1. β-Si3N4(0001) with 6.0 OH and 6.0 NH per nm², carrying the product of O-H* + Mo(MeCp)(CO)2(NO) → O-Mo(CO)2(NO)* + MeCpH, H2 adsorbed, 1.50 nm² cell: HSE06-D3(BJ)//r²SCAN+rVV10 (remark: not checked against measurements; the precursor's own reaction is doubtful; the slab has a lower form) non-dissociative adsorption energy (negative if bound) -0.26 eV
2. a-HfO2 with a surface OH coverage of 6.7 per nm², reaction O-H* + Hf(OiPr)4 → O-Hf(OiPr)3* + iPrOH (Hf(OiPr)4 = tetraisopropoxohafnium) at a full inhibitor layer of (dimethylamino)trimethylsilane (bound by SiMe3(NMe2) + H* → SiC3H9* + C2H7N; 2.5 per nm²), 1.19 nm² surface unit cell: rev-vdW-DF2//r²SCAN+rVV10 (remark: not checked against measurements; a surface atom is drawn up, over an unknown barrier; one patch of a glass that a learned potential made; the top may be a constrained point on the way into the layer) apparent barrier (transition state vs. separated reactants) 0.34 eV, transition-state destabilization by the inhibitor (positive if raised), inhibited minus uninhibited surface at their respective best sites 2.46 eV
3. W (110), bare, bis(cyclopentadienyl)dihydridomolybdenum adsorbed on a full inhibitor layer of butanethiol (bound by BuSH → C4H9S* + ½ H2; 6.1 per nm²), less one molecule per cell,, supercell area 1.48 nm², p_gas = 10 Pa: transition-state theory on r²SCAN+rVV10 (remark: not checked against measurements; the reference layer relaxed to a lower form; with estimated vibrations) base-10 logarithm of the equilibrium fractional coverage of the intact adsorbate at 250 °C, without reactions -8.4
4. Ru (0001), bare, RuO4 adsorbed on a full inhibitor layer of butanoic acid (bound by nPrCOOH → C4H7O2* + ½ H2; 6.3 per nm²), less one molecule per cell,, 1.57 nm² surface unit cell: transition-state theory on optB88-vdW//r²SCAN+rVV10 (remark: not checked against measurements; it binds more strongly between the inhibitors; the adsorbed precursor is ionized, so this holds only at about one per cell; with estimated vibrations) Arrhenius parameter Ea of molecular desorption at 250 °C 0.86 eV, log10[k_des,mol (s⁻¹)] at 150 °C 5.1, log10[k_des,mol (s⁻¹)] at 250 °C 7.1, log10[k_des,mol (s⁻¹)] at 350 °C 8.4
5. bare Cu(111), reaction [C6H5N]H* + RuO4 → [C6H5N]ORuO2(OH)* at a full inhibitor layer of aniline (bound by aniline → C6H6N* + ½ H2; 5.4 per nm²), less one molecule per cell,, 1.48 nm² cell, gas at 10 Pa: transition-state theory on r²SCAN+rVV10 (remark: not checked against measurements; the adsorbed precursor is ionized, so this holds only at about one per cell; with estimated vibrations) log10(r_net / s⁻¹) per site at 250 °C, competing reactions neglected -2.8, log10(r_net / s⁻¹) per site at 350 °C, competing reactions neglected -2.3
6. hydroxylated monoclinic ZrO2(-111), with 4.5 bridging OH per nm², reaction O-H* + MoO2(acac)2 → O-MoO(OH)(acac)2* (MoO2(acac)2 = bis(acetylacetonato)dioxomolybdenum), 1.33 nm² cell, gas at 10 Pa: transition-state theory on rev-vdW-DF2//r²SCAN+rVV10 (remark: this method missed its lab check on sticking probabilities; crowded by its periodic images; includes a rearrangement of the surface; other bonds change too; the product can fall back, so it assumes a further step that takes 1 s; with estimated vibrations) log10(r_net / s⁻¹) per site at 150 °C, competing reactions neglected -1.9, log10(r_net / s⁻¹) per site at 250 °C, competing reactions neglected -2.2, log10(r_net / s⁻¹) per site at 350 °C, competing reactions neglected -4.7, log10(r_net / s⁻¹) per site at 450 °C, competing reactions neglected -6.5
7. (101) surface of α-cristobalite SiO2 at a coverage of 4.9 OCH3 nm⁻², reaction HfCl4 → HfCl3* + Cl* (opening one of the surface's Si-O bonds), 1.63 nm² surface unit cell: optB88-vdW//r²SCAN+rVV10 (remark: r2SCAN+rVV10 missed its lab check on barriers; a higher saddle may lie on the way) energy barrier with respect to the adsorbed state 1.73 eV, apparent barrier (transition state vs. separated reactants) 0.69 eV
8. pristine TiN(100), Mo(CO)6 adsorbed on a full inhibitor layer of butanethiol (bound by BuSH → C4H9S* + ½ H2; 5.6 per nm²), less one molecule per cell,, 1.78 nm² surface unit cell: r²SCAN+rVV10 (remark: not checked against measurements; the reference layer relaxed to a lower form) non-dissociative adsorption energy (negative if bound) -0.41 eV